Crystal, Space group, Case, Method, Remark, Result
ordered MoS₁.₅Te₀.₅, "Pmc2₁, orthorhombic", "2D sheet, 3 layers", rVV10, doubtful, work function 6.0 eV
CaAu₇, "Fm-3m, cubic", "Auᵢ×, 32-atom cell, Ca-rich", rVV10, doubtful: it includes the strain energy of another functional's geometry, ΔEf 3.4 eV
ordered In₀.₂₅Ga₀.₇₅ (100), "I4/mmm, tetragonal", 10.2 Å film, v2-sregTM, -, work function 4.2 eV
NbMo2Se4Te2, Cm, "sheet, 1 layer", HSE06+D3(BJ), -, N(E) within ~0.2 eV of EF 0.292 states/eV per atom
CrMoCN (11-20), "P-3m1, trigonal", 6.9 Å film, r2SCAN meta-GGA, doubtful, net magnetization 0.3 μB/atom
La₃Li₃Bi₄, "I-43d, cubic", -, r2SCAN meta-GGA, -, ΔEf -0.9 eV/atom
LaFI2, P63/mmc, -, r2SCAN+D3(BJ), -, unit-cell edge length a 4.283 Å; unit-cell edge length c 15.74 Å; volumetric mass density 5.469 g/cm^3; average nearest-neighbour interatomic distance 2.899 Å; mean interlayer spacing ⟨d⟩ 7.869 Å
LaZn₃Si, "I4mm, tetragonal", "La_Zn× (4-fold site), 25-atom cell, from the pure elements", HSE06 hybrid DFT, doubtful: it includes the strain energy of another functional's geometry, ΔEf 2.4 eV